Relaxed structures from a DFT study of Ga on Si's site at the C core of the basal 90° Shockley partial in SiC (P63mc)

They can include metastable forms and reference structures, such as a clean host or a free molecule. Learned potentials proposed many of the starting structures, and made any amorphous part.

The defect in the dipole's cell (C448GaSi447, charge +1), relaxed in r2SCAN:
896
Lattice="19.5304 -20.1947 -1.4829 17.7455 20.1947 1.5496 0 0 12.3107" pbc="T T T"
C 7.007 -2.981 -0.084
Si 5.33 -2.253 -0.103
C 19.093 -17.97 -0.035
Si 20.897 -17.345 -0.037
C 20.979 -15.452 -0.012
C 15.687 -15.423 -0.014
Si 17.464 -14.798 -0.009
Si 22.777 -14.829 -0.006
C 17.498 -12.907 0.013
C 22.813 -12.922 0.021
Si 15.738 -12.272 0.014
Si 21.043 -12.287 0.02
Si 26.389 -12.313 0.042
C 10.429 -10.414 0.025
C 15.736 -10.395 0.033
C 21.051 -10.391 0.039
Si 13.964 -9.775 0.034
Si 19.273 -9.76 0.04
Si 24.618 -9.75 0.048
C 8.647 -7.951 0.006
Si 10.42 -7.354 0.039
C 31.809 -5.315 0.027
Si 6.933 -4.851 -0.032
Si 28.177 -4.591 0.035
C 33.725 -2.81 -0.007
C 28.167 -2.61 0.001
Si 31.959 -2.158 -0.021
C 26.396 -10.392 0.05
C 13.942 -7.899 0.052
C 19.251 -7.863 0.06
C 24.614 -7.831 0.064
C 29.972 -7.824 0.05
Si 15.697 -7.257 0.061
Si 21.022 -7.233 0.066
Si 26.398 -7.186 0.065
C 10.411 -5.508 0.064
C 15.646 -5.375 0.086
C 20.97 -5.339 0.087
C 26.382 -5.259 0.079
Si 12.138 -4.817 0.086
Si 17.393 -4.727 0.091
Si 22.738 -4.698 0.093
C 12.084 -2.935 0.134
C 17.283 -2.835 0.114
C 22.628 -2.8 0.122
Si 15.483 -2.218 0.125
Si 20.797 -2.19 0.118
Si 26.236 -2.095 0.129
C 20.593 -0.305 0.136
Si 18.776 0.324 0.128
Si 10.318 -2.409 0.159
C 15.265 -0.335 0.151
Si 13.433 0.282 0.2
Si 24.05 0.379 0.188
C 25.874 -0.223 0.3
C 9.891 -0.586 0.454
C 8.306 -0.564 1.097
C 29.587 -0.199 1.306
C 4.429 -2.88 1.446
Si 7.888 -2.389 1.443
Si 2.707 -2.215 1.45
C 2.917 -0.321 1.41
Si 4.749 0.294 1.364
Si 31.409 0.399 1.433
C 4.909 2.183 1.417
Si 6.757 2.76 1.438
Si 18.243 -17.33 1.506
C 23.653 -15.472 1.529
C 18.325 -15.441 1.527
Si 14.835 -14.77 1.529
Si 20.111 -14.811 1.531
C 14.856 -12.892 1.55
Si 7.766 -7.348 1.538
C 7.778 -5.495 1.522
C 30.99 -2.758 1.531
Si 34.662 -2.189 1.526
Si 29.199 -2.071 1.503
C 34.862 -0.292 1.491
Si 36.677 0.335 1.501
C 31.581 2.279 1.501
Si 33.362 2.889 1.513
Si 28.169 3.03 1.528
C 6.818 4.677 1.49
C 28.181 4.87 1.542
Si 29.95 5.459 1.54
C 8.63 7.238 1.545
C 12.208 9.783 1.548
Si 10.43 10.435 1.543
C 15.798 12.311 1.53
C 21.098 12.283 1.534
Si 17.583 12.931 1.527
Si 22.87 12.888 1.535
Si 12.241 12.97 1.528
C 17.64 14.825 1.505
C 22.906 14.763 1.511
Si 14.096 15.482 1.503
Si 19.432 15.451 1.5
C 19.546 17.349 1.468
Si 17.804 17.994 1.47
C 20.15 -12.913 1.554
C 25.488 -12.943 1.575
Si 13.093 -12.266 1.552
Si 18.384 -12.281 1.555
Si 23.715 -12.298 1.565
C 13.088 -10.404 1.568
C 18.388 -10.393 1.575
C 23.724 -10.389 1.582
Si 11.314 -9.802 1.567
Si 16.614 -9.762 1.576
Si 21.943 -9.757 1.582
Si 27.291 -9.751 1.593
C 11.302 -7.944 1.578
C 16.589 -7.875 1.597
C 21.928 -7.851 1.601
C 27.295 -7.819 1.6
Si 13.054 -7.295 1.593
Si 18.352 -7.243 1.603
Si 23.706 -7.214 1.606
Si 29.079 -7.179 1.589
C 13.02 -5.424 1.621
C 18.297 -5.355 1.625
C 23.666 -5.311 1.626
C 29.09 -5.239 1.576
Si 9.541 -4.915 1.605
Si 14.753 -4.751 1.63
Si 20.055 -4.716 1.63
Si 25.445 -4.655 1.629
Si 30.921 -4.667 1.563
C 10.569 2.051 1.568
C 21.258 2.229 1.645
C 26.438 2.388 1.637
Si 12.302 2.762 1.639
Si 17.705 2.838 1.64
Si 22.988 2.883 1.643
C 12.241 4.674 1.604
C 17.62 4.726 1.611
C 22.926 4.762 1.609
Si 8.633 5.3 1.568
Si 14.018 5.329 1.603
Si 19.38 5.367 1.606
Si 24.664 5.436 1.595
C 13.995 7.24 1.577
C 19.342 7.258 1.583
C 24.646 7.301 1.577
C 29.955 7.322 1.56
Si 12.206 7.866 1.57
Si 17.558 7.879 1.578
Si 22.869 7.898 1.579
Si 28.181 7.928 1.563
C 17.551 9.771 1.557
C 22.857 9.767 1.562
Si 15.775 10.406 1.55
Si 21.088 10.398 1.556
Si 26.397 10.384 1.566
C 9.555 -3.088 1.672
C 14.656 -2.861 1.662
C 19.941 -2.821 1.654
C 25.359 -2.747 1.665
Si 12.87 -2.26 1.683
Si 18.128 -2.202 1.655
Si 23.492 -2.166 1.666
C 17.932 -0.317 1.668
C 23.241 -0.282 1.715
Si 16.111 0.31 1.682
Si 21.425 0.341 1.678
C 15.948 2.201 1.65
C 12.588 -0.385 1.762
Si 10.715 0.203 1.88
Si 26.609 0.551 1.869
Si 7.465 0.215 2.749
Si 28.847 0.56 2.819
C 5.598 -0.375 2.876
C 19.093 -17.97 3.043
Si 20.897 -17.345 3.042
Si 6.933 -4.85 3.045
C 7.005 -2.979 2.993
Si 5.323 -2.257 2.974
C 32.213 -0.265 2.984
Si 2.066 0.322 2.958
Si 34.03 0.354 3.026
C 7.567 2.07 2.953
C 2.227 2.212 2.981
C 34.197 2.24 3.05
C 29.009 2.395 3.045
Si 4.049 2.824 2.974
Si 30.771 2.954 3.047
Si 5.934 5.329 3.031
C 14.971 14.842 3.045
C 20.285 14.807 3.044
Si 22.067 15.421 3.04
Si 16.775 15.464 3.04
C 16.886 17.364 3.014
C 20.98 -15.452 3.066
C 15.687 -15.422 3.064
Si 17.464 -14.798 3.069
Si 22.778 -14.829 3.071
C 17.498 -12.907 3.09
C 22.813 -12.922 3.098
Si 15.738 -12.272 3.092
Si 21.043 -12.287 3.097
Si 26.389 -12.313 3.123
C 10.429 -10.414 3.102
C 15.736 -10.395 3.111
C 21.051 -10.391 3.117
C 26.396 -10.392 3.128
Si 13.964 -9.775 3.111
Si 19.273 -9.76 3.118
Si 24.618 -9.75 3.125
C 8.648 -7.951 3.083
C 13.942 -7.899 3.13
C 19.251 -7.863 3.138
C 24.614 -7.831 3.141
C 29.972 -7.824 3.129
Si 10.42 -7.353 3.116
Si 15.697 -7.257 3.139
Si 21.022 -7.233 3.143
Si 26.398 -7.186 3.143
C 10.412 -5.508 3.141
C 31.809 -5.315 3.105
Si 28.177 -4.591 3.113
C 33.725 -2.81 3.071
C 28.167 -2.611 3.078
Si 31.959 -2.158 3.057
C 9.529 4.74 3.112
C 14.94 4.709 3.148
C 25.55 4.832 3.135
C 30.812 4.819 3.074
Si 11.311 5.308 3.131
Si 16.709 5.352 3.144
Si 22.031 5.386 3.144
Si 27.303 5.474 3.092
C 11.322 7.238 3.11
C 16.674 7.252 3.12
C 21.999 7.268 3.121
C 27.297 7.328 3.101
Si 9.531 7.861 3.094
Si 14.884 7.87 3.114
Si 20.22 7.885 3.118
Si 25.521 7.918 3.112
C 9.537 9.792 3.082
C 14.883 9.773 3.093
C 20.208 9.768 3.098
C 25.511 9.774 3.106
Si 13.104 10.415 3.086
Si 18.437 10.404 3.092
Si 23.737 10.389 3.099
C 13.125 12.331 3.069
C 18.456 12.3 3.07
C 23.738 12.259 3.079
Si 14.918 12.942 3.065
Si 20.232 12.918 3.068
C 15.647 -5.376 3.164
C 20.97 -5.339 3.165
C 26.382 -5.259 3.157
Si 12.138 -4.816 3.163
Si 17.393 -4.728 3.168
Si 22.738 -4.698 3.171
C 12.085 -2.935 3.212
C 17.283 -2.835 3.192
C 22.628 -2.8 3.2
Si 10.322 -2.398 3.238
Si 15.484 -2.219 3.203
Si 20.797 -2.19 3.195
Si 26.236 -2.095 3.207
C 15.265 -0.335 3.23
C 20.592 -0.305 3.214
Si 18.776 0.324 3.206
C 13.253 2.167 3.201
C 18.615 2.215 3.183
C 23.875 2.262 3.188
Ga 9.534 2.69 3.16
Si 15.019 2.816 3.184
Si 20.36 2.854 3.179
Si 25.572 2.978 3.174
C 20.281 4.738 3.15
Si 13.43 0.278 3.276
Si 24.05 0.379 3.266
C 25.874 -0.223 3.377
C 9.899 -0.568 3.538
C 8.313 -0.558 4.169
C 29.586 -0.199 4.383
Si 4.751 0.294 4.441
C 4.429 -2.879 4.526
Si 7.889 -2.386 4.518
Si 2.707 -2.215 4.529
C 2.917 -0.321 4.491
Si 31.409 0.399 4.511
C 4.913 2.183 4.513
Si 6.766 2.758 4.5
C 19.546 17.348 4.547
Si 17.804 17.994 4.548
C 17.992 19.89 4.522
Si 18.243 -17.329 4.584
C 23.653 -15.472 4.607
C 18.325 -15.44 4.604
Si 14.835 -14.77 4.606
Si 20.111 -14.811 4.608
C 14.856 -12.892 4.627
C 20.15 -12.913 4.632
Si 13.093 -12.266 4.629
Si 18.384 -12.281 4.633
Si 23.713 -12.299 4.643
C 13.088 -10.404 4.646
Si 11.314 -9.802 4.644
Si 7.766 -7.348 4.616
C 7.778 -5.494 4.599
Si 30.92 -4.667 4.641
C 30.989 -2.758 4.609
Si 34.662 -2.188 4.604
Si 29.199 -2.071 4.58
C 34.862 -0.292 4.569
Si 36.677 0.336 4.579
C 31.581 2.279 4.579
Si 33.362 2.889 4.591
Si 28.169 3.03 4.605
C 6.819 4.675 4.567
C 28.181 4.87 4.62
Si 8.632 5.3 4.627
Si 29.95 5.459 4.618
C 8.63 7.238 4.641
C 29.955 7.322 4.637
Si 12.206 7.866 4.645
Si 28.181 7.928 4.641
C 12.208 9.783 4.63
C 17.551 9.771 4.634
C 22.857 9.767 4.64
Si 10.43 10.435 4.62
Si 15.775 10.406 4.628
Si 21.088 10.398 4.633
Si 26.397 10.384 4.644
C 15.798 12.311 4.608
C 21.098 12.283 4.611
Si 17.583 12.931 4.605
Si 22.87 12.889 4.613
Si 12.241 12.97 4.606
C 17.64 14.825 4.583
C 22.905 14.763 4.589
Si 14.096 15.482 4.58
Si 19.432 15.451 4.578
C 25.486 -12.946 4.653
C 18.388 -10.393 4.653
C 23.724 -10.39 4.66
Si 16.614 -9.762 4.654
Si 21.943 -9.757 4.66
Si 27.291 -9.752 4.67
C 11.302 -7.944 4.655
C 16.589 -7.874 4.675
C 21.928 -7.851 4.679
C 27.295 -7.82 4.678
Si 13.054 -7.295 4.671
Si 18.352 -7.243 4.68
Si 23.706 -7.215 4.684
Si 29.079 -7.18 4.666
C 13.02 -5.424 4.698
C 18.297 -5.355 4.703
C 23.667 -5.311 4.704
C 29.09 -5.239 4.654
Si 9.541 -4.914 4.681
Si 14.753 -4.752 4.707
Si 20.055 -4.716 4.708
Si 25.445 -4.655 4.707
C 9.556 -3.086 4.747
C 14.657 -2.863 4.74
C 19.941 -2.821 4.732
C 25.359 -2.748 4.743
Si 18.129 -2.202 4.733
Si 23.492 -2.166 4.743
C 17.932 -0.317 4.746
C 15.948 2.201 4.728
C 21.258 2.229 4.722
C 26.438 2.388 4.715
Si 12.311 2.759 4.74
Si 17.705 2.838 4.717
Si 22.988 2.884 4.721
C 12.239 4.671 4.68
C 17.62 4.726 4.688
C 22.926 4.762 4.687
Si 14.017 5.328 4.68
Si 19.38 5.367 4.684
Si 24.664 5.436 4.673
C 13.995 7.24 4.656
C 19.342 7.258 4.66
C 24.646 7.301 4.655
Si 17.558 7.879 4.656
Si 22.869 7.898 4.656
Si 12.872 -2.262 4.761
C 12.592 -0.389 4.843
C 23.241 -0.282 4.793
Si 16.111 0.31 4.76
Si 21.424 0.341 4.756
C 10.582 2.047 4.818
Si 26.609 0.551 4.946
Si 10.723 0.188 4.984
Si 7.496 0.214 5.817
Si 28.847 0.56 5.897
C 5.615 -0.361 5.952
Si 2.066 0.322 6.037
C 7.686 2.105 6.037
C 19.093 -17.969 6.122
Si 20.897 -17.344 6.12
C 20.979 -15.451 6.144
C 15.686 -15.422 6.141
Si 17.464 -14.797 6.146
Si 22.777 -14.828 6.149
Si 6.933 -4.851 6.122
C 7.008 -2.98 6.07
C 33.725 -2.81 6.149
Si 5.33 -2.253 6.05
Si 31.959 -2.158 6.135
C 32.213 -0.265 6.062
Si 34.03 0.355 6.104
C 2.227 2.212 6.061
C 34.197 2.24 6.128
C 29.008 2.395 6.123
Si 4.047 2.825 6.054
Si 30.771 2.954 6.125
Si 5.934 5.328 6.105
C 13.126 12.331 6.148
C 18.456 12.3 6.147
Si 14.919 12.942 6.143
Si 20.232 12.918 6.146
C 14.971 14.842 6.123
C 20.285 14.807 6.122
Si 22.067 15.422 6.119
Si 16.775 15.464 6.118
C 16.885 17.364 6.092
C 17.498 -12.907 6.168
C 22.812 -12.922 6.176
Si 15.738 -12.272 6.17
Si 21.042 -12.287 6.175
Si 26.39 -12.32 6.199
C 10.429 -10.414 6.18
C 15.736 -10.395 6.189
C 21.051 -10.391 6.195
C 26.399 -10.398 6.206
Si 13.964 -9.775 6.189
Si 19.273 -9.76 6.196
Si 24.62 -9.753 6.203
C 8.647 -7.951 6.161
C 13.942 -7.899 6.208
C 19.251 -7.863 6.216
C 24.615 -7.832 6.219
C 29.973 -7.825 6.207
Si 10.42 -7.354 6.194
Si 15.697 -7.257 6.217
Si 21.022 -7.233 6.221
Si 26.398 -7.187 6.22
C 10.411 -5.508 6.218
C 15.646 -5.375 6.242
C 20.97 -5.339 6.242
C 26.383 -5.26 6.234
C 31.808 -5.315 6.182
Si 12.138 -4.817 6.241
Si 17.393 -4.728 6.246
Si 22.738 -4.698 6.249
Si 28.177 -4.592 6.191
C 28.167 -2.611 6.156
Si 9.565 2.684 6.218
C 9.53 4.626 6.191
C 14.942 4.71 6.226
C 20.281 4.738 6.228
C 25.551 4.832 6.213
C 30.812 4.819 6.151
Si 11.32 5.292 6.205
Si 16.711 5.354 6.222
Si 22.031 5.386 6.222
Si 27.303 5.474 6.169
C 11.311 7.222 6.186
C 16.675 7.252 6.198
C 21.999 7.268 6.199
C 27.297 7.328 6.178
Si 9.529 7.866 6.172
Si 14.884 7.87 6.191
Si 20.22 7.885 6.196
Si 25.521 7.918 6.19
C 9.538 9.793 6.162
C 14.883 9.773 6.171
C 20.208 9.768 6.176
C 25.511 9.774 6.184
Si 13.105 10.415 6.165
Si 18.437 10.403 6.169
Si 23.737 10.389 6.176
C 23.738 12.259 6.157
C 12.085 -2.936 6.29
C 17.283 -2.835 6.271
C 22.628 -2.8 6.278
Si 10.319 -2.408 6.317
Si 15.484 -2.219 6.281
Si 20.797 -2.19 6.273
Si 26.236 -2.095 6.284
C 15.267 -0.336 6.309
C 20.593 -0.305 6.291
Si 18.776 0.324 6.283
Si 24.05 0.379 6.343
C 13.273 2.17 6.288
C 18.615 2.215 6.26
C 23.875 2.262 6.266
Si 15.031 2.818 6.266
Si 20.36 2.854 6.256
Si 25.572 2.978 6.251
Si 13.436 0.28 6.354
C 25.875 -0.223 6.455
C 9.895 -0.584 6.619
C 8.311 -0.563 7.25
C 29.585 -0.199 7.461
Si 4.758 0.295 7.517
C 4.432 -2.875 7.602
Si 7.888 -2.392 7.597
Si 2.709 -2.214 7.605
C 2.923 -0.319 7.566
C 34.862 -0.292 7.647
Si 31.409 0.399 7.588
C 4.933 2.183 7.582
Si 6.782 2.766 7.585
C 6.82 4.675 7.646
C 19.546 17.349 7.625
Si 17.804 17.994 7.626
C 17.993 19.891 7.6
Si 18.242 -17.329 7.662
C 23.654 -15.472 7.684
C 18.324 -15.44 7.682
Si 14.835 -14.77 7.684
Si 20.11 -14.81 7.686
C 14.856 -12.892 7.705
C 20.149 -12.912 7.709
C 25.487 -12.947 7.73
Si 13.093 -12.266 7.707
Si 18.384 -12.281 7.711
Si 23.713 -12.298 7.721
C 13.088 -10.404 7.724
C 18.388 -10.393 7.73
C 23.725 -10.39 7.738
Si 11.313 -9.802 7.722
Si 16.614 -9.762 7.732
Si 21.943 -9.757 7.738
Si 27.292 -9.754 7.748
C 11.302 -7.944 7.733
Si 7.766 -7.348 7.693
Si 13.054 -7.295 7.749
Si 29.079 -7.18 7.744
C 7.777 -5.496 7.676
C 29.09 -5.239 7.731
Si 30.92 -4.667 7.718
C 30.989 -2.758 7.686
Si 34.662 -2.188 7.681
Si 29.199 -2.072 7.658
Si 36.677 0.336 7.657
C 31.58 2.279 7.657
Si 33.361 2.889 7.668
Si 28.169 3.03 7.683
C 28.181 4.87 7.697
Si 8.631 5.282 7.711
Si 29.95 5.459 7.695
C 8.636 7.219 7.71
C 13.994 7.239 7.733
C 19.343 7.258 7.738
C 24.646 7.301 7.733
C 29.955 7.322 7.715
Si 12.203 7.86 7.723
Si 17.559 7.88 7.733
Si 22.869 7.898 7.734
Si 28.181 7.928 7.719
C 12.207 9.779 7.706
C 17.551 9.771 7.712
C 22.857 9.767 7.718
Si 10.43 10.434 7.699
Si 15.776 10.406 7.706
Si 21.088 10.398 7.711
Si 26.397 10.384 7.721
C 15.798 12.31 7.685
C 21.099 12.284 7.689
Si 17.583 12.931 7.682
Si 22.87 12.888 7.69
Si 12.241 12.97 7.683
C 17.64 14.825 7.661
C 22.906 14.763 7.666
Si 14.096 15.482 7.658
Si 19.432 15.451 7.656
C 16.589 -7.874 7.752
C 21.928 -7.851 7.757
C 27.295 -7.821 7.755
Si 18.352 -7.243 7.758
Si 23.707 -7.215 7.761
C 13.02 -5.424 7.776
C 18.297 -5.355 7.781
C 23.667 -5.312 7.781
Si 9.54 -4.918 7.759
Si 14.752 -4.751 7.785
Si 20.055 -4.716 7.786
Si 25.445 -4.655 7.784
C 9.554 -3.091 7.826
C 14.654 -2.859 7.817
C 19.941 -2.821 7.809
C 25.359 -2.748 7.82
Si 12.867 -2.259 7.838
Si 18.129 -2.202 7.811
Si 23.493 -2.166 7.821
C 17.933 -0.317 7.825
Si 16.113 0.31 7.838
Si 21.425 0.342 7.834
C 10.514 2.084 7.821
C 15.954 2.202 7.809
C 21.259 2.229 7.8
C 26.438 2.388 7.792
Si 12.309 2.766 7.804
Si 17.708 2.839 7.797
Si 22.989 2.884 7.798
C 12.24 4.671 7.758
C 17.621 4.726 7.766
C 22.927 4.762 7.765
Si 14.021 5.328 7.757
Si 19.381 5.367 7.762
Si 24.665 5.436 7.751
C 12.582 -0.378 7.92
C 23.242 -0.282 7.87
Si 26.609 0.551 8.024
Si 10.706 0.19 8.053
Si 7.492 0.211 8.899
C 5.615 -0.361 9.03
Si 28.848 0.56 8.975
C 7.007 -2.98 9.149
Si 5.33 -2.253 9.129
C 32.213 -0.265 9.139
Si 2.069 0.323 9.113
C 7.683 2.105 9.119
C 2.233 2.213 9.136
Si 4.055 2.826 9.129
C 19.092 -17.969 9.197
Si 20.896 -17.344 9.195
C 20.979 -15.451 9.22
C 15.686 -15.422 9.219
Si 17.464 -14.798 9.224
Si 22.777 -14.827 9.227
C 17.498 -12.907 9.246
Si 15.738 -12.272 9.247
C 8.647 -7.951 9.239
Si 6.933 -4.852 9.2
C 33.725 -2.81 9.226
C 28.167 -2.611 9.234
Si 31.959 -2.158 9.212
Si 34.029 0.355 9.181
C 34.196 2.241 9.205
C 29.008 2.395 9.201
Si 30.771 2.954 9.203
C 30.812 4.819 9.229
Si 5.933 5.329 9.187
Si 27.303 5.474 9.247
Si 9.531 7.859 9.249
C 9.538 9.788 9.237
C 14.883 9.773 9.248
Si 13.105 10.413 9.242
Si 18.437 10.404 9.247
C 13.125 12.33 9.225
C 18.456 12.3 9.225
C 23.738 12.259 9.235
Si 14.919 12.942 9.221
Si 20.233 12.919 9.223
C 14.971 14.842 9.2
C 20.286 14.808 9.2
Si 22.068 15.423 9.196
Si 16.775 15.464 9.196
C 16.885 17.364 9.17
C 22.812 -12.921 9.253
Si 21.042 -12.287 9.252
Si 26.39 -12.32 9.277
C 10.429 -10.414 9.258
C 15.736 -10.395 9.266
C 21.051 -10.391 9.272
C 26.399 -10.398 9.283
Si 13.964 -9.775 9.267
Si 19.273 -9.76 9.274
Si 24.62 -9.753 9.281
C 13.942 -7.899 9.285
C 19.251 -7.863 9.293
C 24.615 -7.832 9.297
C 29.973 -7.825 9.283
Si 10.42 -7.355 9.272
Si 15.697 -7.257 9.294
Si 21.022 -7.233 9.299
Si 26.398 -7.187 9.298
C 10.412 -5.509 9.296
C 15.646 -5.374 9.319
C 20.971 -5.339 9.32
C 26.383 -5.26 9.312
C 31.808 -5.315 9.26
Si 12.138 -4.817 9.319
Si 17.393 -4.727 9.324
Si 22.738 -4.698 9.326
Si 28.177 -4.592 9.268
C 17.282 -2.835 9.348
C 18.618 2.215 9.338
C 23.875 2.262 9.344
Si 9.549 2.691 9.299
Si 15.025 2.817 9.34
Si 20.362 2.854 9.334
Si 25.572 2.978 9.329
C 9.528 4.626 9.273
C 14.941 4.709 9.304
C 20.282 4.738 9.305
C 25.551 4.832 9.29
Si 11.322 5.292 9.288
Si 16.711 5.353 9.3
Si 22.032 5.386 9.3
C 11.312 7.219 9.265
C 16.674 7.252 9.275
C 21.999 7.268 9.276
C 27.297 7.328 9.256
Si 14.884 7.87 9.269
Si 20.22 7.885 9.273
Si 25.521 7.918 9.268
C 20.208 9.768 9.253
C 25.511 9.774 9.261
Si 23.737 10.388 9.254
C 12.084 -2.934 9.367
C 22.629 -2.8 9.356
Si 10.319 -2.407 9.392
Si 15.483 -2.218 9.358
Si 20.797 -2.191 9.351
Si 26.236 -2.095 9.362
C 15.263 -0.334 9.386
C 20.593 -0.305 9.369
Si 13.429 0.28 9.433
Si 18.777 0.324 9.361
Si 24.05 0.379 9.421
C 13.254 2.17 9.356
C 25.875 -0.223 9.533
C 9.895 -0.577 9.691
C 8.31 -0.562 10.328
C 29.586 -0.199 10.539
C 2.922 -0.319 10.644
Si 4.757 0.295 10.597
Si 18.243 -17.329 10.739
C 4.431 -2.876 10.68
Si 7.888 -2.391 10.675
Si 2.709 -2.214 10.683
Si 29.199 -2.072 10.736
C 34.862 -0.292 10.724
Si 36.677 0.336 10.733
Si 31.409 0.399 10.666
C 4.932 2.183 10.66
C 31.581 2.279 10.735
Si 6.781 2.767 10.672
Si 33.361 2.889 10.746
C 6.819 4.676 10.725
C 17.64 14.825 10.738
C 22.906 14.763 10.744
Si 14.096 15.482 10.736
Si 19.432 15.452 10.733
C 19.547 17.35 10.702
Si 17.805 17.995 10.703
C 17.994 19.891 10.677
C 23.652 -15.471 10.76
C 18.325 -15.441 10.759
Si 14.835 -14.77 10.762
Si 20.111 -14.811 10.763
C 14.856 -12.892 10.783
C 20.149 -12.913 10.787
C 25.485 -12.945 10.807
Si 13.093 -12.266 10.785
Si 18.384 -12.281 10.788
Si 23.713 -12.298 10.798
C 13.088 -10.404 10.802
C 18.388 -10.393 10.808
C 23.724 -10.39 10.815
Si 11.314 -9.802 10.8
Si 16.614 -9.762 10.809
Si 21.943 -9.757 10.815
Si 27.291 -9.752 10.826
C 11.302 -7.944 10.811
C 16.589 -7.874 10.83
C 21.928 -7.851 10.834
C 27.295 -7.819 10.833
Si 7.766 -7.348 10.771
Si 13.054 -7.295 10.826
Si 18.352 -7.243 10.835
Si 23.706 -7.215 10.839
Si 29.079 -7.18 10.821
C 7.777 -5.495 10.754
C 29.09 -5.239 10.809
Si 9.541 -4.918 10.836
Si 30.92 -4.667 10.796
C 30.989 -2.758 10.764
Si 34.662 -2.188 10.759
Si 28.169 3.03 10.761
C 12.24 4.672 10.837
C 17.621 4.726 10.844
C 22.927 4.762 10.842
C 28.181 4.87 10.775
Si 8.631 5.282 10.798
Si 14.021 5.329 10.837
Si 19.381 5.367 10.839
Si 24.665 5.436 10.828
Si 29.95 5.459 10.773
C 8.636 7.219 10.786
C 13.994 7.239 10.811
C 19.343 7.258 10.815
C 24.646 7.301 10.81
C 29.955 7.322 10.793
Si 12.203 7.86 10.803
Si 17.559 7.88 10.811
Si 22.869 7.898 10.812
Si 28.181 7.928 10.796
C 12.207 9.779 10.782
C 17.551 9.772 10.79
C 22.857 9.767 10.795
Si 10.43 10.434 10.775
Si 15.776 10.406 10.783
Si 21.088 10.398 10.789
Si 26.397 10.384 10.799
C 15.799 12.311 10.763
C 21.099 12.284 10.767
Si 17.583 12.931 10.76
Si 22.87 12.888 10.768
Si 12.241 12.97 10.76
C 13.019 -5.424 10.854
C 18.297 -5.355 10.858
C 23.667 -5.311 10.859
Si 14.752 -4.75 10.863
Si 20.055 -4.716 10.863
Si 25.445 -4.655 10.862
C 9.555 -3.091 10.901
C 14.653 -2.859 10.895
C 19.941 -2.821 10.887
C 25.359 -2.748 10.898
Si 12.866 -2.258 10.917
Si 18.129 -2.202 10.888
Si 23.493 -2.166 10.899
C 17.933 -0.317 10.901
C 23.242 -0.282 10.948
Si 16.112 0.31 10.915
Si 21.425 0.341 10.911
C 10.511 2.086 10.873
C 15.952 2.202 10.881
C 21.259 2.229 10.878
C 26.438 2.388 10.87
Si 12.308 2.767 10.883
Si 17.708 2.839 10.872
Si 22.989 2.884 10.877
C 12.58 -0.377 10.998
Si 10.703 0.191 11.131
Si 26.609 0.551 11.103
Si 7.491 0.213 11.981
C 5.613 -0.361 12.109
Si 28.848 0.56 12.053
C 32.213 -0.265 12.217
Si 2.066 0.323 12.19
C 7.683 2.105 12.199
C 2.225 2.212 12.21
Si 4.044 2.826 12.204
C 16.886 17.364 12.247
Si 34.03 0.354 12.259
C 34.197 2.24 12.282
C 29.009 2.395 12.279
Si 30.771 2.954 12.281
C 30.812 4.819 12.307
Si 5.933 5.329 12.268
Si 27.303 5.474 12.325
C 11.311 7.223 12.344
C 27.297 7.328 12.334
Si 9.53 7.867 12.326
Si 14.885 7.871 12.347
Si 25.521 7.918 12.346
C 9.538 9.793 12.313
C 14.883 9.773 12.325
C 20.208 9.768 12.331
C 25.511 9.774 12.339
Si 13.105 10.415 12.319
Si 18.437 10.404 12.325
Si 23.737 10.388 12.332
C 13.126 12.331 12.301
C 18.456 12.3 12.303
C 23.738 12.259 12.312
Si 14.919 12.942 12.298
Si 20.233 12.919 12.301
C 14.971 14.842 12.278
C 20.286 14.808 12.277
Si 22.068 15.423 12.274
Si 16.775 15.464 12.273
C 13.269 2.172 12.426
C 18.615 2.215 12.416
C 23.875 2.262 12.422
Si 9.564 2.684 12.383
Si 15.029 2.819 12.414
Si 20.36 2.854 12.412
Si 25.572 2.978 12.407
C 9.529 4.627 12.353
C 14.942 4.711 12.381
C 20.281 4.738 12.383
C 25.551 4.832 12.368
Si 11.32 5.293 12.37
Si 16.711 5.354 12.377
Si 22.031 5.386 12.377
C 16.675 7.253 12.353
C 21.999 7.268 12.354
Si 20.22 7.885 12.351
C 17.992 19.891 13.754
